DFT results

Ba2 Co1 Cu2 O2 S2 (space group I4/mmm) by DFT-PBEsol -> V/N 16.3 A^3/atom
Be1 Se1 Te2 Zn2 (space group Cm) by DFT-r2SCAN -> V/N 24.7 A^3/atom